SevenNet-l3i5 (machine-learned potential) gives cubic Mg$_3$GaC [Pm$\bar{3}$m, #221] a shear modulus (Hill average) of 30.44 GPa, a Young's modulus (Hill average) of 78.95 GPa, an elastic constant C11 of 114.4 GPa, an elastic constant C12 of 39.99 GPa, an elastic constant C44 of 26.60 GPa and a Poisson's ratio (Hill average) of 0.297. MACE-MPA-0 (machine-learned potential) gives rhombohedral Sc$_2$GeSb [R$\bar{3}$m, #166] a shear modulus (Hill average) of 17.19 GPa, a Young's modulus (Hill average) of 47.31 GPa, an elastic constant C11 of 84.21 GPa, an elastic constant C12 of 43.74 GPa, an elastic constant C13 of 59.77 GPa and an elastic constant C33 of 83.61 GPa. HSE06 predicts that tetragonal ordered In$_2$P$_{0.5}$Sb$_{0.5}$Bi [P$\bar{4}$m2, #115] has a shear modulus (Hill average) of 21.52 GPa, a Young's modulus (Hill average) of 55.53 GPa, an elastic constant C11 of 77.02 GPa, an elastic constant C12 of 21.52 GPa, an elastic constant C13 of 33.85 GPa and an elastic constant C33 of 64.25 GPa. PET-OMAD-S (machine-learned potential) predicts that orthorhombic ScZr$_2$ZnCu$_2$Al$_3$ [Amm2, #38] has a shear modulus (Hill average) of 51.02 GPa, a Young's modulus (Hill average) of 131.7 GPa, a Poisson's ratio (Hill average) of 0.290, a longitudinal speed of sound in a polycrystal of 5.571 km/s, a transverse speed of sound in a polycrystal of 3.028 km/s and an elastic Debye temperature of 394.2 K.